Calculated properties

[DFT-PBEsol] SrAg2In5, (010) film, thickness ≈ 12 Å, indices referred to the ordered cell, Ga substituted for the outermost In: mean nearest-neighbor separation = 2.826 Å, geometric thickness (center to center of the outermost atoms) = 10.76 Å, separation between a replacement atom and the closest atom in the rest of the thin film = 2.652 Å
[DFT-PBEsol] Fe5CoPt4(1 1 0) surface [Pmmm], film thickness 4.3 Å: mean nearest-neighbor separation = 2.484 Å, z_max − z_min of the slab's atomic positions = 2.459 Å, minimum nearest-neighbour distance = 2.333 Å